Calculated properties

formula; symmetry; system; method; remark; result
HfTiSi4(010) surface; Amm2; 3.6 Å thick; PBE; -; density of states N(E) averaged over approximately E_F ± 0.2 eV 0.909 states/eV per atom
AlGaBP3; Pm; -; PW91; doubtful: it includes the strain energy of another functional's geometry; mixing enthalpy with respect to Pm Ga2BP3 and Pm Al2BP3 1.600 meV per atom
ZrScHg6; P-6m2; neutral Zr-on-Hg antisite (site 1 of 2), 24-atom cell; vdW-DF; -; density of states N(E) averaged over approximately E_F ± 0.4 eV 0.655 states/eV per atom
K2NaAlAsP; Ima2; -; PBE; -; "hole effective mass (harmonic mean over directions) 2.367 mₑ; Hill-averaged shear modulus G_H 15.25 GPa; VRH Young's modulus 37.37 GPa; highest phonon frequency at q = 0 for the cell used in the calculation 364.4 1/cm; mixing enthalpy with respect to Ibam K2NaAlAs2 and Ibam K2NaAlP2 1.115 meV per atom; Hill-averaged Poisson ratio 0.225"
MnRhP4; P2/m; neutral interstitial O atom, 24-atom supercell; PBE; doubtful; density of states N(E) averaged over approximately E_F ± 0.4 eV 0.344 states/eV per atom
beta-InSe; P63/mmc; two-dimensional (2D) nanosheet, layer number N = 1; PBE+D3(BJ); -; softest optical mode frequency at q = 0 (negative if unstable) 35.82 1/cm
Ge3Si7; Imm2; -; PBEsol; -; enthalpy of formation 0.0 eV/atom
VWC; Pmn21; -; PET-OMAD-S (machine-learned potential); -; volume 11 Å3/atom
As4S3Se3; Cm; sheet, 2 layers; r2SCAN+rVV10; doubtful; conduction band minimum below the vacuum level 4.2 eV
GeH; P-3m1; sheet, 1 layer; r2SCAN+rVV10; -; "z_max − z_min of the atomic positions 3.815 Å; a-axis length 3.997 Å"
TiNbO4; I-4m2; -; PBEsol; -; volume 12 Å3/atom
HfZrN2; Pm; B-on-N substitution (site 1 of 6), 1 out of 12; PBEsol; -; ΔE_sub 2.3 eV
Cd2HgS2Se(010) surface; Cm; 8.3 Å thick; r2SCAN; -; E_surf 0.3 J/m²
Ba3Mg2ZnB3O9F3; R3; -; vdW-DF-cx; -; average electron effective mass 0.49 mₑ
Fe2TeSO8F2; C2; Mg substituting for Fe, 1 in 4; PBEsol; -; "a-axis length 7.592 Å; lattice constant b 7.287 Å; c lattice constant 7.522 Å; avg. dopant–NN distance (6 neighbors) 2.042 Å; relative variation of the volume per atom 0.062 %"
InGa4AlP6; P3m1; neutral Al-on-P antisite (site 2 of 6), 36-atom simulation cell, with respect to the elemental phases; r2SCAN; -; formation enthalpy 2.9 eV